MgTe in F-43m, +1.6% biaxial strain in (001), no Poisson relaxation
functional: PBEsol
lowest q = 0 optical phonon frequency ν_opt (minus sign if imaginary): 225.9 cm^-1
mean clamped-ion dielectric constant: 5.583
long-wavelength refractive index n∞ averaged over polarisation directions: 2.363
birefringence (ne − no): -0.005

MgPb2I6 in C2/m
functional: r2SCAN+D3(BJ)
lowest q = 0 optical phonon frequency ν_opt (minus sign if imaginary): 15.30 cm^-1

NaGaAs in C2/m, P = 1.5 GPa
functional: r²SCAN
lowest q = 0 optical phonon frequency ν_opt (minus sign if imaginary): 84.75 cm^-1

WPt2 in Immm, at 4 GPa
functional: PET-OMAD-S (machine-learned potential)
lowest q = 0 optical phonon frequency ν_opt (minus sign if imaginary): 112.9 cm^-1

SrMg2As2O8 in R-3
functional: PBEsol
lowest q = 0 optical phonon frequency ν_opt (minus sign if imaginary): 45.38 cm^-1
mean clamped-ion dielectric constant: 3.279
long-wavelength refractive index n∞ averaged over polarisation directions: 1.811
birefringence (ne − no): -0.021

Y2C3N6 in C2/m, (001) in-plane biaxial strain of -1.5%
functional: PET-OMAD-S (machine-learned potential)
lowest q = 0 optical phonon frequency ν_opt (minus sign if imaginary): 109.7 cm^-1

Sn3SeS5 in R3, ε_[11-20] = -2.25%, uniaxial
functional: LDA
lowest q = 0 optical phonon frequency ν_opt (minus sign if imaginary): 70.39 cm^-1

VF5 in P4/n
functional: SevenNet-l3i5+D3(BJ) (machine-learned potential)
lowest q = 0 optical phonon frequency ν_opt (minus sign if imaginary): 11.23 cm^-1